Computed values

In experiments on PbAl2O4 (P21), the density is 5640 kg/m³.
Task: estimate the r2SCAN meta-GGA result for PbAl2O4 (space group Ama2).
Answer: density 5.42 g/cm³, energy above competing phases 5 meV/atom and cohesive energy 5.76 eV/atom

Q: What does HSE06 with spin-orbit coupling where it matters, at 300 K give for BaAg2SnS4 (space group I222)?
A: The density-of-states mass of the holes in HSE06 is 0.50 mₑ.

Task: estimate the r2SCAN+U result for Ni5SnO4(BO3)2 (space group Pnma).
Answer: largest atomic moment 1.70 μB, magnetisation 0.00 T and lead of parallel spins over the best other order -16 meV per magnetic atom

Task: estimate the r2SCAN meta-GGA result for Fe2C (space group Pnnm).
Answer: bulk modulus 236 GPa

Q: What does r2SCAN meta-GGA give for the H interstitial in Cu4Si (space group I4/m)?
A: The binding energy of one added H atom is -0.77 eV, the volume that one added H atom takes up is 4.0 Å³ and the change of the cell's net moment with one H atom added is 0.00 μB.

Task: estimate the r2SCAN meta-GGA result for Mg2OsCu3 (space group R-3m).
Answer: shear modulus 50 GPa and Young's modulus 132 GPa

Q: What does r2SCAN+rVV10 give for Y2Ti2O5S2 (space group I4/mmm)?
A: The net moment is 0.00 μB/atom.

Q: What does DD-RSH-CAM give for α-magnesium pyrovanadate (space group P21/c)?
A: The calculated excess of the least direct gap over the band gap by DD-RSH-CAM is 0.02 eV.

Task: estimate the r2SCAN meta-GGA result for Rb3ScV2O8 (space group P-3m1).
Answer: volume 16.4 Å³/atom

Task: estimate the r2SCAN meta-GGA result for LaTaSi (space group P4/nmm).
Answer: net moment 0.00 μB/atom

Task: estimate the r2SCAN+rVV10 result for K6Na3AlSb4 (space group P63/mmc).
Answer: net moment 0.00 μB/atom

Q: What does r2SCAN meta-GGA give for Cr4Re (space group I4/m)?
A: The net moment is 0.00 μB/atom.